Calculated properties

## bond scission in a free InF(NH$_{2}$)$_{2}$ molecule to form InF(NH$_{2}$) and NH$_{2}$
CCSD(T)//ωB97X-D3(BJ) results
remark: not checked against measurements
bond dissociation energy (BDE) at 0 K: 3.02 eV

## bond scission in a free IrI(CO) molecule to form IrI and CO
r²SCAN-D4//ωB97X-D3(BJ) results
remark: not checked against measurements; a ground state's spin is unsure
bond dissociation energy (BDE) at 0 K: 2.83 eV

## the gas-phase dissociation ZnEt2(NMe3) → ZnEt2 + NMe3
r²SCAN-D4//ωB97X-D3(BJ) results
remark: not checked against measurements
bond dissociation energy (BDE) at 0 K: 0.45 eV

## gas-phase dissociation GaH3(NHMe2) → GaH2(NHMe2) + H
PBE0-D3(BJ)//ωB97X-D3(BJ) results
remark: not checked against measurements
bond dissociation energy (BDE) at 0 K: 3.42 eV